Simulation summary

- hydroxylated rutile SnO2(110), with 4.7 terminal OH and 4.7 bridging OH per nm², surface O atom (bonded to Sn, and to Mo of the adsorbate; 0.1 Å above the adsorbate-free surface's top heavy atom) beside the adsorbed product of the step O-H* + MoO2Cl2 → O-MoO2Cl* + HCl, adsorbed at an areal density of 0.78/nm²: r2SCAN on r2SCAN+rVV10 geometries (remark: the product may have lower forms) Bader charge of O (ground state) -1.11 e, Bader charge of O (with the core hole, counting its charge) -0.70 e
- monoclinic hafnium(IV) oxide, W_{Hf}–O_{i}, charge 0, atom: O with 1 W at 1.97 Å, 2 Hf at 2.22 to 2.28 Å and 4 O at 2.26 to 2.51 Å, part of the defect: r²SCAN Bader charge of O (ground state) -1.16 e